Simulation summary

| Crystal | System | Theory | Proportion of Se 4p character in the vertically ionised molecular orbital [%] | Proportion of Cl 3p character in the vertically ionised molecular orbital [%] | Proportion of O 2p character in the vertically ionised molecular orbital [%] | RMS radius of the vertically ionized orbital [angstrom] |
|---|---|---|---|---|---|---|
| gaseous SeCl(OtBu) | name: (tert-butoxo)chloroselenium | ωB97M-V//ωB97X-D3(BJ) | 74 | 14 | 6 | 1.7 |